4H-Ag in P63/mmc, +6.75% shear strain between [1-100] and [0001]; DFT-PBE (remark: doubtful); mean Fermi velocity ⟨vF⟩: 12.98 10⁵ m/s; ΔE vs. the undeformed cell: 5.604 meV/atom
TaNbP₂ in Pmm2, +1.6% [010] uniaxial strain, lateral dimensions fixed; DFT-PBEsol (remark: doubtful); mean Fermi velocity ⟨vF⟩: 3.290 10⁵ m/s
TlPb3 in Fm-3m; DFT-PBEsol (remark: doubtful); mean Fermi velocity ⟨vF⟩: 9.769 10⁵ m/s
Mg₂PdZn in P4/mmm, [110] axis strained uniaxially by -3%; DFT-PBEsol (remark: doubtful); mean Fermi velocity ⟨vF⟩: 8.668 10⁵ m/s; ΔE vs. the undeformed cell: 5.188 meV/atom
Ag₂CdMg in Pmm2, same cell size and shape as Ag₂CdTl; DFT (LDA) (remark: doubtful); mean Fermi velocity ⟨vF⟩: 9.725 10⁵ m/s
hcp Re in P63/mmc; DFT-PBEsol (remark: doubtful); mean Fermi velocity ⟨vF⟩: 5.167 10⁵ m/s
TaCuIrCo in Pmmm; vdW-DF; mean Fermi velocity ⟨vF⟩: 4.444 10⁵ m/s
CeCuBi in F4̄3m; DFT-PBEsol; mean Fermi velocity ⟨vF⟩: 0.996 10⁵ m/s; largest on-site spin moment: 0.168 Bohr magnetons
hcp Mg in P6₃/mmc, at 2 gigapascals; SCAN (remark: doubtful); mean Fermi velocity ⟨vF⟩: 9.163 10⁵ m/s
InCuO₂ in R3̄m, same cell size and shape as LaCuO₂; DFT-PBE; mean Fermi velocity ⟨vF⟩: 1.688 10⁵ m/s
TiCd in P4/nmm; DFT-r2SCAN (remark: doubtful); mean Fermi velocity ⟨vF⟩: 3.668 10⁵ m/s
TaSi in P6₃/mmc; optB88-vdW (remark: doubtful); mean Fermi velocity ⟨vF⟩: 3.711 10⁵ m/s
Ag₃Ni in Pm3̄m; WC; mean Fermi velocity ⟨vF⟩: 5.119 10⁵ m/s
Ni3Si in Pm-3m, +1% biaxial strain in the (001) plane; AM05; mean Fermi velocity ⟨vF⟩: 1.668 10⁵ m/s; ΔE vs. the undeformed cell: 2.205 meV/atom; mean in-plane normal stress in the tension-positive convention: 3.491 GPa
MnZnTe₂ in R3m; DFT (LDA) (remark: not the ground state); mean Fermi velocity ⟨vF⟩: 2.087 10⁵ m/s; electron spin polarization in an energy window around EF: -50.05 %; largest on-site spin moment: 4.031 Bohr magnetons
CuAl₃ in P4/mmm; DFT-r2SCAN (remark: doubtful); mean Fermi velocity ⟨vF⟩: 11.50 10⁵ m/s
V₂MoRu in Fm3̄m; DFT-r2SCAN (remark: doubtful); mean Fermi velocity ⟨vF⟩: 3.064 10⁵ m/s
Sn₃Al in P4/mmm, same cell size and shape as In₃Al; DFT-PBE (remark: doubtful); mean Fermi velocity ⟨vF⟩: 10.17 10⁵ m/s
TaN in P6₃/mmc, same cell size and shape as ZrN; DFT-PBE (remark: doubtful); mean Fermi velocity ⟨vF⟩: 4.871 10⁵ m/s
Se in C2/m; revPBE; mean Fermi velocity ⟨vF⟩: 5.577 10⁵ m/s
L12 LuAl₃; DFT-PBE; mean Fermi velocity ⟨vF⟩: 7.047 10⁵ m/s; VRH shear modulus G: 63.38 GPa; E_Hill: 150.3 GPa; elastic stiffness c11: 161.5 GPa; elastic stiffness c12: 38.83 GPa; elastic stiffness c44: 64.78 GPa
Na₃Sb in Pmm2; DFT (LDA) (remark: doubtful); mean Fermi velocity ⟨vF⟩: 6.896 10⁵ m/s
SnGe in P6₃/mmc; LAK; mean Fermi velocity ⟨vF⟩: 10.06 10⁵ m/s
D022 VAl₃; DFT (LDA); mean Fermi velocity ⟨vF⟩: 2.215 10⁵ m/s
NiAs-type NiTe, biaxially strained by -1.5% in the (0001) plane, cell otherwise fixed; DFT (LDA) (remark: doubtful); mean Fermi velocity ⟨vF⟩: 4.928 10⁵ m/s
Te in C2/m; DFT-r2SCAN; mean Fermi velocity ⟨vF⟩: 5.779 10⁵ m/s
NiSc in Pm3̄m, ε_biax = -1.5% in the (001) plane; DFT (LDA); mean Fermi velocity ⟨vF⟩: 6.237 10⁵ m/s; mean in-plane normal stress in the tension-positive convention: -3.146 GPa
CuGaOSe in P3m1, same cell size and shape as CuGaOTe; SCAN (remark: doubtful); mean Fermi velocity ⟨vF⟩: 3.269 10⁵ m/s
AgAu2Sn in F-43m; revPBE; mean Fermi velocity ⟨vF⟩: 9.418 10⁵ m/s
NaAs in P4/mmm; SCAN; mean Fermi velocity ⟨vF⟩: 12.37 10⁵ m/s
GaSnAs₂ in R3̄m, at 7.5 gigapascals; LDA (VWN) (remark: doubtful); mean Fermi velocity ⟨vF⟩: 9.895 10⁵ m/s
SnCdS₂ in P4mm, at 1 gigapascals; DFT (LDA); mean Fermi velocity ⟨vF⟩: 4.614 10⁵ m/s